DFT results

At the DFT-r2SCAN level, the (20-1) CaGe3Mg2Ni surface [C2/m] (treated as non-magnetic) shows a work function of 3.00 eV.
At the DFT-r2SCAN level, V2NiAs3 [C2/m] shows a calculated density of 6.90 g/cc, a decomposition energy ΔEd (compound minus competing phases) of 24 meV/atom, a cohesive energy (E_coh) of 4.28 eV per atom and a DOS(EF) of 0.48 per eV per atom.